Computed values

| Formula | Case | Functional | Remark | Bond length F-B [Å] | Height above the adsorbate-free surface's top heavy atom [Å] |
|---|---|---|---|---|---|
| bare, unpassivated (10-10) GaN | F atom (bonded to B; one of 2 alike) of intact adsorbed BF3, adsorbed at an areal density of 1.01/nm² | r²SCAN+rVV10 | partly dissociated, with a bond stretched by over 18% | 1.36 | 2.2 |
| pristine (-111) facet of m-ZrO$_2$ | F atom (bonded to B) of intact adsorbed BF3, adsorbed at an areal density of 0.75/nm² | r²SCAN+rVV10 | - | 1.34 | 2.3 |